r2SCAN run on EuGaPb [P63/mmc] finished: spin polarisation near the Fermi level = 93.39 %, largest spin moment on one atom = 6.572 μB
LDA run on rhombohedral Cl₂F₆Fe [R3̄], on the lattice of OsCl2F6 finished: spin polarisation near the Fermi level = 94.77 %, largest spin moment on one atom = 2.195 μB
HSE06 run on monoclinic Co₂Cu₅Ni₅ [C2/m], -0.75% biaxial strain in the (001) plane finished: spin polarisation near the Fermi level = -17.00 %, largest spin moment on one atom = 2.222 μB
PBEsol run on tetragonal CoIrSc₄ [P4/mmm] finished: spin polarisation near the Fermi level = 7.76 %, largest spin moment on one atom = 0.663 μB, magnetocrystalline anisotropy (positive for an easy axis) = -0.007 meV/atom, magnetocrystalline anisotropy per volume (positive for an easy axis) = -0.061 MJ/m³, orbital moment of the most magnetic element = 0.029 μB
WC run on B2 PuSe finished: spin polarisation near the Fermi level = 91.43 %, largest spin moment on one atom = 5.333 μB
SOGGA11 run on Ru3CoAgAl4 [Fmm2] finished: spin polarisation near the Fermi level = -30.54 %, largest spin moment on one atom = 1.537 μB
r2SCAN run on rhombohedral B₂Ba₂CoO₆ [R3̄m], +1.2% biaxial strain in the (0001) plane finished: spin polarisation near the Fermi level = -100 %, largest spin moment on one atom = 2.683 μB, energy relative to the unstrained cell = 3.069 meV/atom, mean in-plane stress, positive in tension = 3.553 GPa
PBEsol run on Bi2FeScO6 [P4/mmm] finished: spin polarisation near the Fermi level = -81.68 %